Within DFT-PBEsol, Pb2ZrGeO6 [Amm2] (-2.4% biaxial strain in the (100) plane) is found to have a lowest optical phonon frequency at Γ (imaginary shown as negative) of 35.80 cm^-1, a one-third of the trace of the high-frequency dielectric tensor of 6.100 and a long-wavelength refractive index n∞ averaged over polarisation directions of 2.470.

1T-platinum ditelluride (+3% uniaxial strain along [0001]) was studied in r²SCAN+D3(BJ), where its lowest optical phonon frequency at Γ (imaginary shown as negative) equals 108.8 cm^-1.

trigonal Ge3 Sn1 [P3m1, no. 156] (+3% shear strain between [1-100] and [11-20]) was studied in GFN1-xTB (tight binding), where its lowest optical phonon frequency at Γ (imaginary shown as negative) equals 28.80 cm^-1.

orthorhombic C1 In2 Pt10 S1 [Pmmm, no. 47] was studied in SevenNet-l3i5 (machine-learned potential), where its lowest optical phonon frequency at Γ (imaginary shown as negative) equals -253.3 cm^-1.

A two-dimensional structure of Mo1 Se1 Te1 (+0.75% uniaxial strain in its plane, at right angles to a shortest lattice vector) was studied in Stillinger-Weber (force field), where its lowest optical phonon frequency at Γ (imaginary shown as negative) equals 136.4 cm^-1.

Within SevenNet-l3i5 (machine-learned potential), KBiSn2O6 [Amm2] is found to have a lowest optical phonon frequency at Γ (imaginary shown as negative) of 49.64 cm^-1.

Within DFT (LDA), CdI2-type magnesium dichloride (+1.5% biaxial strain in the (0001) plane) is found to have a lowest optical phonon frequency at Γ (imaginary shown as negative) of 163.5 cm^-1.

monoclinic Al1 As2 Ga2 P1 [C2, no. 5] was studied in MACE-MPA-0 (machine-learned potential), where its lowest optical phonon frequency at Γ (imaginary shown as negative) equals 82.62 cm^-1.

cubic potassium magnesium hydride [Pm-3m, no. 221] (+1.5% biaxial strain in the (001) plane, other dimensions held) was studied in DFT-r2SCAN, where its lowest optical phonon frequency at Γ (imaginary shown as negative) equals 186.4 cm^-1.

AgSi3 [P63/mmc] was studied in MACE-MPA-0 (machine-learned potential), where its lowest optical phonon frequency at Γ (imaginary shown as negative) equals -58.68 cm^-1.

Within MACE-MPA-0+D3(BJ) (machine-learned potential), spinel manganese gallium oxide is found to have a lowest optical phonon frequency at Γ (imaginary shown as negative) of 120.2 cm^-1.

Within PET-OMat-S (machine-learned potential), orthorhombic Si4 W1 Zr1 [F222, no. 22] is found to have a lowest optical phonon frequency at Γ (imaginary shown as negative) of 148.7 cm^-1.